- La2W3O12 [C2/c], Ru on the W site (4-fold site), 1 out of 6: r2SCAN+rVV10 net spin moment of the cell 2 μB, largest spin moment on one atom 0.899 μB
- FrAuSe [Cmcm], Hg substituting for Au, 12.5% Hg: PBEsol net spin moment of the cell 1 μB, largest spin moment on one atom 0.196 μB
- Mn2CoAl [F-43m], Si on the Al site, 1 out of 8: PBEsol (remark: doubtful) net spin moment of the cell 17 μB, largest spin moment on one atom 2.433 μB
- ordered MoSe0.5Te1.5 [P2/m], P on the Se site, 1 out of 4: LDA (remark: doubtful) net spin moment of the cell 0.000 μB, largest spin moment on one atom 0.000 μB
- rock-salt SnSe [Fm-3m], Co substituting for Sn, 3.7% Co: LDA (remark: doubtful: the moment doesn't fit the electron count, so bands are partly filled on this k-mesh) net spin moment of the cell 2.836 μB, largest spin moment on one atom 2.001 μB
- InGa3Te2Se2 [R3m], Fe substituting for Ga (next to 1 Ga and 3 Se), 1 in 12: r2SCAN+D3(BJ) net spin moment of the cell 4.926 μB, largest spin moment on one atom 3.659 μB
- Ni5AuCu2In4 [P3m1], Co on the Cu site (next to 3 Au, 5 In and 6 Ni), 1 out of 6: r²SCAN (remark: doubtful) net spin moment of the cell 2.544 μB
- Gd2Ti2O7 [Fd-3m], N on the O site (next to 4 Gd), 1 out of 28: PBEsol net spin moment of the cell 55 μB, largest spin moment on one atom 6.824 μB
- hexagonal CrSi2, Zn on the Si site, 1 out of 18: PBEsol+U+SOC (remark: doubtful: the moment doesn't fit the electron count, so bands are partly filled on this k-mesh) net spin moment of the cell 12.76 μB, largest spin moment on one atom 2.165 μB, largest orbital moment on one atom, in size 0.007 μB
- Ca2LaNbO6 [Pc], P on the O site (site 6 of 6), 1 out of 24: r²SCAN net spin moment of the cell 1 μB, largest spin moment on one atom 0.458 μB
- Tl2ReCl6 [Fm-3m], Br on the Cl site, 1 out of 24: r²SCAN (remark: not the ground state) net spin moment of the cell 12 μB, largest spin moment on one atom 2.037 μB
- Ga8P7As [P1], neutral Ga vacancy (site 5 of 8), 32-atom cell: GAM (remark: doubtful: the moment doesn't fit the electron count, so bands are partly filled on this k-mesh) net spin moment of the cell 1.548 μB, largest spin moment on one atom 0.274 μB
- BaN3Cl [P2_1/m], C on the N site (3-fold site), 1 out of 18: r2SCAN+D3(BJ)-ATM net spin moment of the cell 1 μB, largest spin moment on one atom 0.288 μB
- CaAlB3O7 [Cmme], Cd substituting for Al, 1 in 4: r²SCAN net spin moment of the cell 1 μB, largest spin moment on one atom 0.203 μB
- CsAcSSe [R3m], neutral Cu interstitial, 28 atoms per supercell: PBEsol (remark: doubtful) net spin moment of the cell 0.215 μB, largest spin moment on one atom 0.008 μB
- In5Ga2P3Sb4 [Cm], neutral native In interstitial, 42 atoms per supercell: HSE06 (remark: doubtful) net spin moment of the cell 0.000 μB, largest spin moment on one atom 0.000 μB